cubic CEu2I3LiN2 (space group No. 227) by r²SCAN → site-projected magnetic moment of Eu 6.80 μB
pyrochlore Mn2O7Tl2 by r²SCAN+U → Pugh's ratio B/G 2.20, longitudinal sound velocity v_L 6.06 km/s, transverse acoustic velocity 3.23 km/s, mean acoustic wave velocity 3.61 km/s, θ_D 481 K, minimum phonon thermal conductivity 1.4 W/(m·K)
tetragonal FeNiP2Sc (space group No. 119) by r²SCAN → electric field gradient (EFG) V_zz at scandium nuclei -1.34 ×10²¹ V/m², (V_xx − V_yy)/V_zz at the Sc site 0.00, unsigned quadrupole coupling constant (QCC) of Sc 7.15 MHz, highest Sc NQR frequency 1.53 MHz, electric field gradient (EFG) V_zz at iron nuclei 0.66 ×10²¹ V/m², (V_xx − V_yy)/V_zz at the Fe site 0.00
tetragonal Ir4La2MgSb3 (space group No. 115) by r²SCAN → bandgap calculated with spin–orbit coupling (SOC) 0.00 eV